First-principles data

r²SCAN run on V3Cr2Ga3 (Imm2) finished: spin wave stiffness = 3520 meV Å², exchange stiffness = 29 pJ/m
r²SCAN run on 9R-barium rhodate finished: spin wave stiffness = 300 meV Å², exchange stiffness = 1.7 pJ/m
r²SCAN run on Sr3CaIr2O9 (P21/c) finished: spin wave stiffness = 154 meV Å², exchange stiffness = 1.2 pJ/m
r²SCAN run on Ti2VAl (Cmcm) finished: spin wave stiffness = 1080 meV Å², exchange stiffness = 13 pJ/m
r²SCAN run on BaPtTaO6 (P312) finished: spin wave stiffness = 118 meV Å², exchange stiffness = 0.33 pJ/m
r²SCAN run on thiospinel CuTi2S4 finished: spin wave stiffness = 599 meV Å², exchange stiffness = 1.5 pJ/m
r²SCAN run on BaGdO3 (Imma) finished: spin wave stiffness = 245 meV Å², exchange stiffness = 7.1 pJ/m
r²SCAN run on CsCr5Se8 (C2/m) finished: spin wave stiffness = 70 meV Å², exchange stiffness = 1.3 pJ/m
r²SCAN run on Sr2ScRhO6 (Fm-3m) finished: spin wave stiffness = 238 meV Å², exchange stiffness = 1.5 pJ/m
r²SCAN run on double perovskite Ba2ZnOsO6 finished: spin wave stiffness = 199 meV Å², exchange stiffness = 1.2 pJ/m
r²SCAN run on NaNiTc2O8 (C2/m) finished: spin wave stiffness = 460 meV Å², exchange stiffness = 1.1 pJ/m
r²SCAN run on Zr2CrCo3 (R-3m) finished: spin wave stiffness = 379 meV Å², exchange stiffness = 8.7 pJ/m